First-principles data

HSE06 hybrid DFT run on tetragonal Au-Sn compound Au4Sn3 (space group I4/mmm, #139) finished: mean density of states in a window of roughly ±0.2 eV centred on E_F = 0.307 states/eV per atom
r2SCAN meta-GGA run on tetragonal Co2STe (space group P-4m2, #115) (remark: without LO-TO splitting) finished: maximum zone-center phonon frequency (no LO-TO splitting) = 486 cm⁻¹
DFT (PBEsol) run on TiMo4Al3 (space group I4/mmm), on the lattice of TiCu4Al3 finished: mean density of states in a window of roughly ±0.2 eV centred on E_F = 1.045 states/eV per atom
WC run on cubic lithium gold silicide (LiAu2Si) (space group Fm-3m, #225) finished: incompressibility = 116 GPa
HSE06 hybrid DFT run on tetragonal Ti3Pt3Ge2Si (space group I-4m2, #119) finished: theoretical lowest direct band-gap energy E_dir = 1.862 eV
r2SCAN meta-GGA run on tetragonal Ag-Ru compound Ag2Ru5 (space group I4/mmm, #139) finished: cell volume per atom = 15 Å^3/atom
r2SCAN meta-GGA run on SrSn4Se3S2 (space group Immm) finished: cell volume per atom = 27 Å^3/atom
HLE17 run on rhombohedral Ra2AsI (space group R-3m, #166) (remark: doubtful) finished: orientationally averaged effective hole mass (harmonic average) = 1.950 m_0
r2SCAN meta-GGA run on CaHOF (space group R3m) finished: cell volume per atom = 14 Å^3/atom
SevenNet-0 (machine-learned potential) run on tetragonal Ta-Pd compound TaPd (space group P4/nmm, #129), +0.8% strain applied along the [100] axis finished: minimum optical phonon frequency ω_min at the Γ point (imaginary modes negative) = 85.80 cm⁻¹
r2SCAN+D3(BJ) run on TeO2 (space group P42/mbc) finished: minimum optical phonon frequency ω_min at the Γ point (imaginary modes negative) = -69.03 cm⁻¹
DFT (PBEsol) run on tetragonal indium gallium phosphide (In4GaP5) (space group I-4, #82) finished: speed of sound (shear waves, polycrystal) = 2.752 km/s, Debye temperature derived from elastic moduli = 315.6 K
optPBE-vdW run on hexagonal gold boride (Au2B) (space group P6_3/mmc, #194), lattice fixed to that of Pt2B finished: mean density of states in a window of roughly ±0.2 eV centred on E_F = 0.320 states/eV per atom
DFT (PBEsol) run on HfTiMoPd (space group F-43m) finished: formation enthalpy = -0.4 eV per atom
r2SCAN meta-GGA run on orthorhombic CdAlNO (space group Pmc2_1, #26) finished: ρ_calc = 5.517 g/cc, mean nearest-neighbour distance = 1.921 Å, lattice parameter a = 3.216 Å, b-axis lattice constant = 6.008 Å, cell length c = 5.277 Å, average of the 4 shortest interatomic distances from the Cd site = 2.260 Å
mBEEF run on tetragonal lithium radium tin selenide (Li2RaSnSe4) (space group I-42m, #121) finished: formation enthalpy = -1.3 eV per atom
r2SCAN+D4 run on monoclinic aluminum gallium oxide (AlGa3O4) (space group C2, #5) finished: total (electronic + ionic) dielectric constant = 15
TPSS run on NiPdAu2Sn8 (space group I4/mmm) (remark: doubtful: it includes the strain energy of another functional's geometry) finished: formation enthalpy = -0.2 eV per atom
rMGGAC run on tetragonal HfPb2SiO8 (space group I-4m2, #119), lattice fixed to that of HfSn2SiO8 finished: theoretical lowest direct band-gap energy E_dir = 2.682 eV
SG4 run on tetragonal cesium aluminum telluride (CsAlTe2) (space group I4/mcm, #140) finished: Debye temperature derived from elastic moduli = 146.6 K
r2SCAN+D3(BJ) run on triclinic HfNbSn2S4Se4 (space group P-1, #2) finished: mean density of states in a window of roughly ±0.4 eV centred on E_F = 0.233 states/eV per atom, highest Gamma-point phonon wavenumber of the calculated cell = 304.9 cm⁻¹
r2SCAN+rVV10 run on trigonal Sn3S4Te2 (space group P3m1, #156) finished: mean density of states in a window of roughly ±0.2 eV centred on E_F = 0.230 states/eV per atom
rVV10 run on monoclinic hafnium tungsten molybdenum sulfide (HfWMo2S8) (space group C2, #5) finished: formation enthalpy = -1.0 eV per atom
HSE06 hybrid DFT run on rhombohedral magnesium zinc selenide (Mg2Zn3Se5) (space group R3m, #160) finished: theoretical lowest direct band-gap energy E_dir = 2.645 eV